First-principles data

r2SCAN+rVV10 run on isolated slab with 8 metal-atom layers built from bulk antipolar Pbca Hf₀.₅Zr₀.₅O₂ in the (011) orientation, indexed using lattice parameters 10.0, 5.2 and 5.1 Å, alternating planes of hafnium and zirconium, uptake of 6 H₂O per 73 Å² cell on each face (remark: not checked against measurements; some molecules are loosely bound and turn easily; sensitive to the arrangement of H) finished: mean Bader charge of H2O bound to no cations (at the face with the higher vacuum level) = -0.01 e, mean bond length of H2O bound to 1 cation (at the face with the higher vacuum level) = 2.30 Å, mean Bader charge of H2O bound to 1 cation (at the face with the higher vacuum level) = 0.01 e
r2SCAN+rVV10 run on Pca2_1 ZrO₂ (101) slab in vacuum (8 cation layers), polar along c, each face carrying 5 H₂O per 37 Å² surface cell (remark: not checked against measurements; it may have no barrier to the lower form; only metastable) finished: mean Bader charge of H2O bound to no cations (at the polarization's positive face) = -0.01 e, mean Bader charge of H2O bound to 1 cation (at the polarization's positive face) = -0.02 e